clean (100)-oriented TiN surface, reaction TiBr4 → TiBr3* + Br* at a full inhibitor layer of butanethiol (bound by BuSH → C4H9S* + ½ H2; 5.6 per nm²), less one molecule per cell,, 1.78 nm² supercell
functional: r²SCAN+rVV10
remark: not checked against measurements; other bonds change too; the inhibitors move aside, over an unknown barrier; the reference layer relaxed to a lower form
reaction energy (from the separated reactants to the adsorbed products): -0.71 eV

clean ruthenium (0001) surface, reaction RuO4 → RuO3* + O* at a full inhibitor layer of benzenethiol (bound by PhSH → C6H5S* + ½ H2; 1.9 per nm²), 1.57 nm² supercell
functional: r²SCAN+rVV10
remark: not checked against measurements; the inhibitors move aside, over an unknown barrier
reaction energy (from the separated reactants to the adsorbed products): -4.70 eV

clean copper (111) surface, reaction C2H2N3* + H2O → triazole + OH* at a full inhibitor layer of 1,2,4-triazole (bound by triazole → C2H2N3* + ½ H2; 5.4 per nm²), 1.48 nm² supercell
functional: rev-vdW-DF2//r²SCAN+rVV10
remark: r2SCAN+rVV10 missed its lab check on layers' densities and losses
reaction energy (from the separated reactants to the separated products): 0.47 eV

amorphous HfO2 with 6.7 OH per nm², reaction Hf(NO3)4 → Hf(NO3)3* + NO3* at a full inhibitor layer of butanethiol (bound by BuSH + OH* → C4H9S* + H2O; 3.3 per nm²), less one molecule per cell,, 1.19 nm² cell
functional: optB88-vdW//r²SCAN+rVV10
remark: not checked against measurements; in the adsorbed product the ligand only bridges to the surface; one patch of a glass that a learned potential made
reaction energy (from the separated reactants to the adsorbed products): -1.41 eV